DFT results

According to PBE, a 2D form of ordered Bi2Te1.5S1.5 has a mixing enthalpy ΔH_mix with respect to Bi2Te3 and Bi2S3 in the same 2D structure of 41.79 meV/atom.
At the PBEsol level, a 2D form of ordered Bi2Te2.5S0.5 shows a mixing enthalpy ΔH_mix with respect to Bi2Te3 and Bi2S3 in the same 2D structure of 19.43 meV/atom.
At the PET-OMat-S (machine-learned potential) level, a 2D form of Bi2Te2S shows a mixing enthalpy ΔH_mix with respect to Bi2Te3 and Bi2S3 in the same 2D structure of 27.31 meV/atom.